DFT results

single Ag atom adsorbed at the B step edge (triangular microfacet) of Pd(111) | transition-state theory on PBEsol (remark: the same calculation in r2SCAN+rVV10 missed its lab check on barriers; the program warned about an electronic state) | interlayer mass-transport rate per path, hopping mechanism, downward, at 25 °C: 1200 s⁻¹ | interlayer mass-transport rate per path, hopping mechanism, downward, at 100 °C: 82000 s⁻¹ | interlayer mass-transport rate per path, hopping mechanism, downward, at 250 °C: 1e+07 s⁻¹ | interlayer mass-transport rate per path, hopping mechanism, downward, at 400 °C: 1.4e+08 s⁻¹
single Mg adatom at an A step (with a square microfacet) of Hf(0001) | transition-state theory on RPBE with PBEsol's prefactor (remark: the same calculation in r2SCAN+rVV10 missed its lab check on barriers; the slab's magnetism may be an artefact) | interlayer mass-transport rate per path, hopping mechanism, downward, at 25 °C: 220 s⁻¹ | interlayer mass-transport rate per path, hopping mechanism, downward, at 100 °C: 21000 s⁻¹ | interlayer mass-transport rate per path, hopping mechanism, downward, at 250 °C: 3.7e+06 s⁻¹ | interlayer mass-transport rate per path, hopping mechanism, downward, at 400 °C: 6.6e+07 s⁻¹
a single W adatom at a close-packed step of Rh(100) | transition-state theory on PBEsol (remark: the same calculation in r2SCAN+rVV10 missed its lab check on barriers; the adatom is metastable, as it's lower once it enters or rearranges the surface) | interlayer mass-transport rate per path, hopping mechanism, downward, at 25 °C: 2.1e-26 s⁻¹ | interlayer mass-transport rate per path, hopping mechanism, downward, at 100 °C: 9.4e-19 s⁻¹ | interlayer mass-transport rate per path, hopping mechanism, downward, at 250 °C: 4.9e-10 s⁻¹ | interlayer mass-transport rate per path, hopping mechanism, downward, at 400 °C: 3.4e-05 s⁻¹
single Ti adatom at a close-packed step of fcc Co(100) | transition-state theory on r2SCAN+rVV10 with RPBE's prefactor (remark: this method missed its lab check on barriers) | interlayer mass-transport rate per path, hopping mechanism, downward, at 25 °C: 1.7 s⁻¹ | interlayer mass-transport rate per path, hopping mechanism, downward, at 100 °C: 480 s⁻¹ | interlayer mass-transport rate per path, hopping mechanism, downward, at 250 °C: 300000 s⁻¹ | interlayer mass-transport rate per path, hopping mechanism, downward, at 400 °C: 1.1e+07 s⁻¹
lone Hf adatom at a step of Pt(100) whose edge runs along a close-packed row | transition-state theory on r2SCAN+rVV10 (remark: this method missed its lab check on barriers; the adatom is metastable, as it's lower once it enters or rearranges the surface; the program warned about an electronic state) | interlayer mass-transport rate per path, hopping mechanism, downward, at 25 °C: 5e-22 s⁻¹ | interlayer mass-transport rate per path, hopping mechanism, downward, at 100 °C: 2.9e-15 s⁻¹ | interlayer mass-transport rate per path, hopping mechanism, downward, at 250 °C: 1.5e-07 s⁻¹ | interlayer mass-transport rate per path, hopping mechanism, downward, at 400 °C: 0.0028 s⁻¹
a single Ru adatom at an A step (with a square microfacet) of Os(0001) | transition-state theory on PBEsol with r2SCAN+rVV10's prefactor (remark: the same calculation in r2SCAN+rVV10 missed its lab check on barriers) | interlayer mass-transport rate per path, hopping mechanism, downward, at 25 °C: 2.8e-05 s⁻¹ | interlayer mass-transport rate per path, hopping mechanism, downward, at 100 °C: 0.080 s⁻¹ | interlayer mass-transport rate per path, hopping mechanism, downward, at 250 °C: 700 s⁻¹ | interlayer mass-transport rate per path, hopping mechanism, downward, at 400 °C: 110000 s⁻¹
single Al atom adsorbed at the B step edge (triangular microfacet) of Ru(0001) | transition-state theory on PBEsol (remark: the same calculation in r2SCAN+rVV10 missed its lab check on barriers) | interlayer mass-transport rate per path, hopping mechanism, downward, at 25 °C: 49 s⁻¹ | interlayer mass-transport rate per path, hopping mechanism, downward, at 100 °C: 7600 s⁻¹ | interlayer mass-transport rate per path, hopping mechanism, downward, at 250 °C: 2.4e+06 s⁻¹ | interlayer mass-transport rate per path, hopping mechanism, downward, at 400 °C: 5.8e+07 s⁻¹
a single Ni adatom at a B step (with a triangular microfacet) of Mg(0001) | transition-state theory on RPBE with r2SCAN+rVV10's prefactor (remark: the same calculation in r2SCAN+rVV10 missed its lab check on barriers; the adatom is metastable, as it's lower once it enters or rearranges the surface) | interlayer mass-transport rate per path, hopping mechanism, downward, at 25 °C: 68 s⁻¹ | interlayer mass-transport rate per path, hopping mechanism, downward, at 100 °C: 9600 s⁻¹ | interlayer mass-transport rate per path, hopping mechanism, downward, at 250 °C: 2.8e+06 s⁻¹ | interlayer mass-transport rate per path, hopping mechanism, downward, at 400 °C: 6.3e+07 s⁻¹
a single Cr adatom at a B step (with a triangular microfacet) of Ag(111) | transition-state theory on PBEsol with r2SCAN+rVV10's prefactor (remark: the same calculation in r2SCAN+rVV10 missed its lab check on barriers) | interlayer mass-transport rate per path, hopping mechanism, downward, at 25 °C: 21000 s⁻¹ | interlayer mass-transport rate per path, hopping mechanism, downward, at 100 °C: 850000 s⁻¹ | interlayer mass-transport rate per path, hopping mechanism, downward, at 250 °C: 5.6e+07 s⁻¹ | interlayer mass-transport rate per path, hopping mechanism, downward, at 400 °C: 5.7e+08 s⁻¹
single Pt adatom at an A step (with a square microfacet) of Ti(0001) | transition-state theory on RPBE with PBEsol's prefactor (remark: the same calculation in r2SCAN+rVV10 missed its lab check on barriers) | interlayer mass-transport rate per path, hopping mechanism, downward, at 25 °C: 3.3e-08 s⁻¹ | interlayer mass-transport rate per path, hopping mechanism, downward, at 100 °C: 0.00030 s⁻¹ | interlayer mass-transport rate per path, hopping mechanism, downward, at 250 °C: 10 s⁻¹ | interlayer mass-transport rate per path, hopping mechanism, downward, at 400 °C: 3200 s⁻¹
lone In adatom at a step of Ni(100) whose edge runs along a close-packed row | transition-state theory on RPBE (remark: the same calculation in r2SCAN+rVV10 missed its lab check on barriers) | interlayer mass-transport rate per path, hopping mechanism, downward, at 25 °C: 760000 s⁻¹ | interlayer mass-transport rate per path, hopping mechanism, downward, at 100 °C: 1.5e+07 s⁻¹ | interlayer mass-transport rate per path, hopping mechanism, downward, at 250 °C: 4.4e+08 s⁻¹ | interlayer mass-transport rate per path, hopping mechanism, downward, at 400 °C: 2.9e+09 s⁻¹
single Au atom adsorbed at the B step edge (triangular microfacet) of Re(0001) | transition-state theory on PBEsol with r2SCAN+rVV10's prefactor (remark: the same calculation in r2SCAN+rVV10 missed its lab check on barriers; only a scale, as the barrier is under 3 kT) | interlayer mass-transport rate per path, hopping mechanism, downward, at 400 °C: 5.8e+10 s⁻¹